DFT-PBE predicts that the (001) surface plane of cubic zirconium oxysulfide (ZrOS) (P213, cubic) (5.7 Å thick film) has a mean distance to the nearest neighbour of 2.124 Å, a distance between the film's outermost nuclei of 4.321 Å and a shortest distance between two atoms of 1.915 Å. DFT-PBE predicts that orthorhombic TaMo2 (110) (Fmmm, orthorhombic) (5.3 Å thick film) has a mean distance to the nearest neighbour of 2.543 Å, a distance between the film's outermost nuclei of 3.587 Å and a shortest distance between two atoms of 2.462 Å. DFT-PBEsol predicts that a film with its surfaces parallel to the (001) planes of WNbSi4 (t ≈ 12 Å, outermost Si atoms replaced with Al) has a mean distance to the nearest neighbour of 2.616 Å, a height between the outermost atoms of 10.67 Å and a distance from a replaced site to the nearest atom of the rest of the film of 2.646 Å. DFT-PBE predicts that rhombohedral InGaO3 (0001) (R-3, rhombohedral) (9.5 Å thick film) has a mean distance to the nearest neighbour of 2.010 Å, a distance between the film's outermost nuclei of 7.351 Å and a shortest distance between two atoms of 1.931 Å.